tetragonal Al1 La2 O6 Ru1 (I4/m, No. 87)
functional: PET-OMat-S (machine-learned potential)
mean atomic volume: 11.9 Å³/atom

hexagonal Mo1 Nb1 S2 Se2 (P6̄m2, No. 187)
functional: DFT-PBE
density of states N(E) averaged over approximately E_F ± 0.2 eV: 0.457 states/eV per atom

orthorhombic ordered Sn₀.₅Si₀.₅HfO₄ (Cmm2, No. 35)
functional: DFT-PBEsol
E_form: -2.78 eV per atom

orthorhombic Ge1 Sc2 Te4 (Cccm, No. 66)
functional: DFT-PBEsol
ΔE relative to the I4̄m2 configuration: 12.90 meV per atom